Compound  Space group  Case  Theory  Mean outward shift of the defect site's first shell of neighbours [Å]  Largest shift of a host atom [Å]
Ni3Si4  No. 2  neutral Si monovacancy (6-fold site), supercell size: 35 atoms  r2SCAN  0.070  0.175